{"formula": "4H-SiC", "sg": "P63mc, No. 186", "case": "native carbon interstitial complexed with a vanadium dopant on a silicon site, 4H polytype, charge +1, C3v symmetry, atom: the defect's C, with 1 C and 1 V as neighbours", "xc": "r2SCAN", "remark": "the ground state's spin is unsure", "angle between the adjacent C–C and C–V bonds [deg]": 180}
{"formula": "amorphous Y2Si2O7", "case": "one H2 molecule, at one cell's lowest site, centred 2.5 Å from the nearest atom of the undisturbed glass, closest contact H to O 2.17 Å, at rest", "xc": "r²SCAN+rVV10", "remark": "a learned potential made the glass", "molecular Bader charge [e]": -0.01, "bond distance within the molecule [Å]": 0.760, "maximum host-atom displacement [Å]": 0.05, "E_strain (glass) [eV]": 0.02}